DFT results

At the TASK level, lithium zinc thiophosphate (LiZnPS4) (I-4, #82) shows a computed difference between the minimum direct gap and the fundamental gap with the TASK functional of 0.40 eV.
According to TASK, SnGa4Sb2Se (I-42m, #121) has a computed difference between the minimum direct gap and the fundamental gap with the TASK functional of 0.00 eV.
According to TASK, HfGeTe3 (Pnma, #62) has a computed difference between the minimum direct gap and the fundamental gap with the TASK functional of 0.00 eV.
According to TASK, AlNaS2 (I-42d, #122) has a computed difference between the minimum direct gap and the fundamental gap with the TASK functional of 0.00 eV.
According to TASK, strontium zinc oxide (SrZnO2) (Pnma, #62) has a computed difference between the minimum direct gap and the fundamental gap with the TASK functional of 0.00 eV.
At the TASK level, SnCdRb2O4 (I-4, #82) shows a computed difference between the minimum direct gap and the fundamental gap with the TASK functional of 0.00 eV.
At the TASK level, InMg2AgS4 (Cm, #8) shows a computed difference between the minimum direct gap and the fundamental gap with the TASK functional of 0.03 eV.
According to TASK, In3AgP2Se2 (P-4m2, #115) has a computed difference between the minimum direct gap and the fundamental gap with the TASK functional of 0.00 eV.
At the TASK level, Hf3WN6 (Cmc21) shows a computed difference between the minimum direct gap and the fundamental gap with the TASK functional of 0.29 eV.
At the TASK level, CaLiAs (Pnma, #62) shows a computed difference between the minimum direct gap and the fundamental gap with the TASK functional of 0.00 eV.
At the TASK level, niobium dioxyfluoride (NbO2F) (Cc, #9) shows a computed difference between the minimum direct gap and the fundamental gap with the TASK functional of 0.00 eV.
According to TASK, Zn2NBr (Pna21, #33) has a computed difference between the minimum direct gap and the fundamental gap with the TASK functional of 0.00 eV.
According to TASK, calcium fluoride phosphate (Ca5(PO4)3F) (P63/m, #176) has a computed difference between the minimum direct gap and the fundamental gap with the TASK functional of 0.01 eV.
According to TASK, AgAlGeO4 (R3c) has a computed difference between the minimum direct gap and the fundamental gap with the TASK functional of 0.00 eV.
At the TASK level, ordered Mg0.2Zn0.8Te (I-4, #82) shows a computed difference between the minimum direct gap and the fundamental gap with the TASK functional of 0.00 eV.
At the TASK level, Sn3WO6 (C2/c) shows a computed difference between the minimum direct gap and the fundamental gap with the TASK functional of 0.05 eV.
At the TASK level, Mg3AsN (Pnma, #62) shows a computed difference between the minimum direct gap and the fundamental gap with the TASK functional of 0.00 eV.
According to TASK, In2Ag2TeS3 (C2, #5) has a computed difference between the minimum direct gap and the fundamental gap with the TASK functional of 0.00 eV.
According to TASK, tin niobate (SnNb2O6) (C2/c, #15) has a computed difference between the minimum direct gap and the fundamental gap with the TASK functional of 0.10 eV.
According to TASK, Cu2ZnIn2S5 (Cm) has a computed difference between the minimum direct gap and the fundamental gap with the TASK functional of 0.00 eV.
At the TASK level, Cd4OS3 (P-43m, #215) shows a computed difference between the minimum direct gap and the fundamental gap with the TASK functional of 0.00 eV.
According to TASK, Lu2TeO6 (P42/mnm) has a computed difference between the minimum direct gap and the fundamental gap with the TASK functional of 0.09 eV.
At the TASK level, BeZn3Te4 (I-42m, #121) shows a computed difference between the minimum direct gap and the fundamental gap with the TASK functional of 0.15 eV.
At the TASK level, Cu2CaO2 (I41/amd, #141) shows a computed difference between the minimum direct gap and the fundamental gap with the TASK functional of 0.00 eV.
According to TASK, aluminum monoselenide (AlSe) (R3m, #160) has a computed difference between the minimum direct gap and the fundamental gap with the TASK functional of 1.32 eV.
At the TASK level, ZnCd2S3 (Imm2, #44) shows a computed difference between the minimum direct gap and the fundamental gap with the TASK functional of 0.00 eV.
At the TASK level, ScGa3N4 (Cm) shows a computed difference between the minimum direct gap and the fundamental gap with the TASK functional of 0.09 eV.
At the TASK level, CuLaSe2 (P21/c, #14) shows a computed difference between the minimum direct gap and the fundamental gap with the TASK functional of 0.00 eV.
At the TASK level, ZnMg2Te3 (Cc, #9) shows a computed difference between the minimum direct gap and the fundamental gap with the TASK functional of 0.00 eV.
According to TASK, Al2ZnGeN4 (I-42m, #121) has a computed difference between the minimum direct gap and the fundamental gap with the TASK functional of 0.00 eV.
According to TASK, KCuTe (P63/mmc) has a computed difference between the minimum direct gap and the fundamental gap with the TASK functional of 0.00 eV.
At the TASK level, Al2SiTe (I-42d, #122) shows a computed difference between the minimum direct gap and the fundamental gap with the TASK functional of 0.00 eV.